Relaxed structures from a DFT study of F on C's site next to Sc on Si's site in SiC (P63mc); 4H polytype, on the C site with 4 Si at 1.89 Å and the Si site with 4 C at 1.89 to 1.90 Å

They can include metastable forms, forms that only their symmetry keeps from distorting, and reference structures, such as a clean host or a free molecule. Many lattices were held, and may come from another functional. Learned potentials proposed many of the starting structures, and made any amorphous part.

A supercell with the defect (79 C, 1 F, 1 Sc and 79 Si atoms), relaxed in r2SCAN:
160
Lattice="-6.1558 10.6622 0 7.6948 -2.6655 -10.0772 -12.3116 -5.3311 0" pbc="T T T"
Si 1.545 -2.671 -10.075
Si -4.622 -2.671 -10.049
Si -1.513 -2.685 -10.027
Si -6.143 0.001 -10.047
Si -3.064 -0.008 -9.98
Si 0.029 -0.013 -10.024
Si -4.606 2.652 -10.045
Si -1.533 2.673 -10.042
C -6.173 -5.308 -8.23
C -3.059 -5.315 -8.224
C -7.705 -2.659 -8.195
C -4.62 -2.663 -8.169
C -1.525 -2.671 -8.15
C 1.535 -2.666 -8.19
C 4.595 -2.656 -8.231
C -9.234 -0.011 -8.216
C -6.169 -0.008 -8.155
C 3.075 0.002 -8.193
C -10.775 2.672 -8.199
C -7.678 2.669 -8.217
C -4.611 2.68 -8.153
C -1.539 2.671 -8.159
C 1.536 2.665 -8.189
C -6.15 5.33 -8.187
C -3.076 5.328 -8.19
C -0.005 5.312 -8.226
C -3.058 -0.01 -8.11
C 0.013 -0.008 -8.149
Si -4.62 -6.156 -7.653
Si -0.052 7.083 -7.654
Si -6.167 -3.536 -7.567
Si 4.614 -0.883 -7.579
Si -9.196 1.759 -7.632
Si -6.15 1.776 -7.55
Si 3.075 1.778 -7.559
Si -7.692 4.442 -7.572
Si 1.536 4.445 -7.572
Si -3.09 7.104 -7.575
Si -3.077 -3.553 -7.547
Si 0.006 -3.562 -7.541
Si -7.702 -0.89 -7.55
Si -4.619 -0.887 -7.53
Si -1.526 -0.896 -7.514
Si 1.548 -0.895 -7.542
Si -3.077 1.78 -7.526
Si 0.001 1.777 -7.542
Si -4.615 4.445 -7.543
Si -1.54 4.446 -7.548
C -12.37 1.762 -5.793
C -10.788 4.506 -5.792
C -7.701 -6.214 -5.686
C -9.239 -3.548 -5.664
C -6.169 -3.527 -5.688
C -10.776 -0.877 -5.671
C -7.711 -0.877 -5.654
C 1.541 -0.891 -5.653
C -9.223 1.775 -5.745
C -6.165 1.78 -5.652
C 0 1.781 -5.65
C -7.702 4.438 -5.671
C -4.619 4.445 -5.652
C -6.161 7.1 -5.652
C -3.101 7.103 -5.695
C -3.085 -3.569 -5.647
C -4.618 -0.886 -5.642
C -1.534 -0.898 -5.631
C -3.075 1.785 -5.638
Si -10.807 2.689 -5.583
C -1.53 4.46 -5.647
Si -6.172 -5.297 -5.069
Si -1.574 7.996 -5.072
Si -9.233 -5.327 -5.038
Si -10.773 -2.657 -5.038
Si -7.703 -2.655 -5.036
Si -4.623 -2.666 -5.033
Si -1.544 -2.679 -5.025
Si -12.297 0.032 -5.045
Si -9.248 0.015 -5.046
Si -6.161 0.001 -5.032
Si -3.074 0.003 -5.026
Si 0.005 -0.001 -5.028
Si -7.706 2.67 -5.045
Si -4.62 2.668 -5.031
Si -1.533 2.68 -5.028
Si -9.249 5.303 -5.045
Si -6.159 5.326 -5.035
Si -3.081 5.338 -5.036
Si -4.624 7.992 -5.035
F -10.928 2.756 -3.954
C -9.234 -5.326 -3.154
C -10.769 -2.647 -3.15
C -7.702 -2.646 -3.15
C -13.97 2.602 -3.222
C -3.087 5.315 -3.151
C -12.313 5.464 -3.219
C -4.601 -2.657 -3.147
C -9.214 0.017 -3.148
C -6.143 -0.009 -3.145
C -3.064 0.01 -3.142
C 0 -0.001 -3.146
C -12.256 0.097 -3.136
C -7.688 2.639 -3.145
C -4.617 2.658 -3.147
C -1.521 2.695 -3.144
C -9.285 5.233 -3.138
C -6.169 5.313 -3.148
C -7.714 7.967 -3.142
C -4.643 7.993 -3.15
Si -10.768 -4.438 -2.526
Si -7.683 -4.434 -2.535
Si -9.224 -1.767 -2.521
Si -6.149 -1.785 -2.519
Si -3.076 -1.774 -2.522
Si -12.289 -1.73 -2.52
Si -13.871 0.902 -2.525
Si -7.667 0.872 -2.506
Si -4.611 0.886 -2.521
Si -1.526 0.904 -2.524
Si -15.395 3.543 -2.539
Sc -12.156 3.464 -2.53
Si -6.15 3.543 -2.513
Si -3.082 3.554 -2.524
Si -10.788 6.225 -2.523
Si -7.721 6.174 -2.518
Si -4.626 6.214 -2.525
Si -6.169 8.873 -2.524
Si -10.66 0.893 -2.356
Si -9.174 3.454 -2.355
C -10.764 -4.439 -0.633
C -12.304 -1.766 -0.631
C -9.215 -1.774 -0.627
C -6.147 -1.781 -0.623
C -13.845 0.891 -0.619
C -7.689 0.886 -0.608
C -4.62 0.891 -0.633
C -1.536 0.895 -0.633
C -15.378 3.547 -0.634
C -6.152 3.547 -0.618
C -3.083 3.559 -0.635
C -13.83 6.214 -0.632
C -10.766 6.209 -0.617
C -7.698 6.205 -0.629
C -4.621 6.213 -0.634
C -9.233 8.883 -0.632
C -6.156 8.883 -0.632
C -10.751 0.857 -0.507
C -9.195 3.552 -0.504
C -12.284 3.537 -0.425
Si -10.757 -2.656 -0.025
Si -7.681 -2.676 -0.002
Si -3.085 0.004 -0.028
Si 0.005 0.002 -0.026
Si -4.613 2.665 -0.003
Si -1.544 2.678 -0.03
Si -15.371 5.329 -0.028
Si -6.157 5.326 -0.002
Si -3.079 5.336 -0.007
Si -10.768 7.987 -0.002
Si -7.696 7.984 -0.028
Si -4.61 7.989 -0.024
